When CdIn15P8As6Sb2 (P1) is calculated with HSE06, the calculated widest gap near the Fermi level is 0.257 eV and the calculated gap between filled and empty levels is 0.000 eV.

When the neutral K vacancy in KBaSb (P31m, no. 157) (27 atoms per supercell) is calculated with HSE06 (remark: doubtful: the moment doesn't fit the electron count, so bands are partly filled on this k-mesh), the calculated widest gap near the Fermi level is 1.055 eV, the calculated gap between filled and empty levels is 0.000 eV, the net spin moment of the cell is 0.752 μB and the largest spin moment on one atom is 0.308 μB.

We ran HSE06+SOC on AcHBrI (R3m, no. 160) and found that its calculated widest gap near the Fermi level is 4.442 eV and its calculated gap between filled and empty levels is 4.442 eV.

We ran DD-r²SCANH on a substitutional Ba impurity at the K site (site 2 of 2) in K2InBiCl6 (R3, no. 146) (site fraction 1/8) and found that its calculated widest gap near the Fermi level is 1.920 eV, its net spin moment of the cell is 1 μB and its largest spin moment on one atom is 0.422 μB.